Computed values

Task: estimate the PBE result for ordered Mg0.5Cd0.5S0.5Te0.5 [P3m1] ((0001) in-plane biaxial strain of +3%, no out-of-plane cell relaxation).
Answer: E_strain 13.73 meV per atom and mean in-plane stress σ∥ (positive = tensile) 2.457 GPa

Task: estimate the PBEsol result for AuAgTe4 [P2/c] (-4.5% biaxial strain in the (100) plane).
Answer: mean in-plane stress σ∥ (positive = tensile) -2.289 GPa

Q: What does PET-MAD-S 1.6+D3(BJ) (machine-learned potential) give for CuAu-ordered Al0.5Ga0.5N (-2% isotropic strain within the (001) plane)?
A: The volume per atom is 10.6 Å³/atom.

Task: estimate the RPBE result for In [Im-3m].
Answer: DOS within ~0.2 eV of EF 0.497 states/eV per atom and ⟨vF⟩ 13.78 10⁵ m/s